First-principles data

Formula; Space group; Case; Theory; Input bandgap (HSE06+SOC) [eV]
BiGa2Ge4SbTe12; P1; temperature: 600, bands: hse06, carriers: holes, doping: 19; r2SCAN's bands fitted to HSE06's (with spin-orbit coupling); 0.75
Cd2Te3O8; C2/c; temperature: 900, bands: hse06, carriers: holes, doping: 19; r2SCAN's bands fitted to HSE06's (with spin-orbit coupling); 4.69
Ti3Co2Cu2Sb4; P-4m2; temperature: 300, bands: hse06, carriers: electrons, doping: 19; r2SCAN's bands fitted to HSE06's (with spin-orbit coupling); 0.54
beryllium arsenide; P4_2/nmc; temperature: 900, bands: hse06, carriers: holes, doping: 19; r2SCAN's bands fitted to HSE06's (with spin-orbit coupling); 1.08
TiPtSi; F-43m; temperature: 300, bands: hse06, carriers: holes, doping: 19; r2SCAN's bands fitted to HSE06's (with spin-orbit coupling); 1.55
Pb2WO5; C2/m; temperature: 900, bands: hse06, carriers: electrons, doping: 19; r2SCAN's bands fitted to HSE06's (with spin-orbit coupling); 3.88
YCdSbTe; P3m1; temperature: 900, bands: hse06, carriers: holes, doping: 19; r2SCAN's bands fitted to HSE06's (with spin-orbit coupling); 0.84
Cu6HgTi2Se8; P-4m2; temperature: 300, bands: hse06, carriers: electrons, doping: 19; r2SCAN's bands fitted to HSE06's (with spin-orbit coupling); 1.26
Cu2SiO3; Cmc21; -; r2SCAN's bands fitted to HSE06's (with spin-orbit coupling); 2.91
kesterite-type copper zinc germanium sulfide; -; -; r2SCAN's bands fitted to HSE06's (with spin-orbit coupling); 1.91
Cd2ZnAs6; F222; temperature: 900, bands: hse06, carriers: holes, doping: 19; r2SCAN's bands fitted to HSE06's (with spin-orbit coupling); 0.96
ruthenium tetraphosphide; C2/c; temperature: 600, bands: hse06, carriers: holes, doping: 19; r2SCAN's bands fitted to HSE06's (with spin-orbit coupling); 1.51